Computed values

1. h-boron nitride, Nb_B: r²SCAN+rVV10 niobium Bader net charge at a total defect charge of +2 2.40 e, niobium Bader net charge at a total defect charge of +1 2.10 e, niobium Bader net charge at a total defect charge of 0 1.84 e, niobium Bader net charge at a total defect charge of -1 1.71 e, niobium Bader net charge at a total defect charge of -2 1.59 e
2. HfO2 [P42/nmc], Nb on Hf's site: DFT-r2SCAN niobium Bader net charge at a total defect charge of +1 2.87 e, niobium Bader net charge at a total defect charge of 0 2.50 e, niobium Bader net charge at a total defect charge of -1 2.06 e
3. 4H-SiC [P63mc], Nb on C's site, on the 2a site with 4 Si neighbours at a mean 1.89 Å: DFT-r2SCAN niobium Bader net charge at a total defect charge of +2 0.75 e, niobium Bader net charge at a total defect charge of +1 0.47 e, niobium Bader net charge at a total defect charge of -1 0.46 e
4. ZnInGaO4 (indium gallium zinc oxide) [R3m], Nb_Zn: DFT-r2SCAN niobium Bader net charge at a total defect charge of +3 2.78 e